Computed values

transition-state theory on optB88-vdW//r²SCAN+rVV10 predicts that (dimethylamino)trimethylsilane adsorbed on bare CoSi2(111) with the surface stacking sequence Si/Co/Si (1.10 nm² cell, gas at 10 Pa) (remark: not checked against measurements) has a log10 of the equilibrium fractional coverage of the molecular (non-dissociated) precursor state at 250 °C, ignoring its reactions of -6.6.